First-principles data

At the DFT-HSE06 level, a near-interface carbon interstitial in SiO2/4H-SiC(11-20) (at a depth of 4.6 Å in amorphous SiO2 from interface 2, first shell of 1 O + 1 Si for defect charge +2 and 1 O + 2 Si for -2) (remark: one site in one model; includes a wider rearrangement of the stack; its rebonding leaves an atom further out short of a bond; not converged with the cell's size; this method missed its lab check) shows a transition level above valence band of 4H-SiC (+2/0) of 1.00 eV, a transition level below conduction band of 4H-SiC (+2/0) of 2.14 eV, a transition level above valence band of amorphous SiO2 (+2/0) of 3.20 eV and a transition level below conduction band of amorphous SiO2 (+2/0) of 4.27 eV.

At the r2SCAN ΔSCF on r2SCAN+rVV10 geometries level, an F atom (bonded to Ta; F-Ta 1.83 Å) of intact adsorbed TaF5 on clean Si(100)-p(2×2) with buckled dimers (θ = 0.85 nm⁻²) (remark: not checked against measurements; partly dissociated, with a bond stretched by over 18%) shows an initial-state part of the F 1s shift (relative to F bonded to Ta in gaseous TaF5, a mean over 5 such atoms) of 0.44 eV.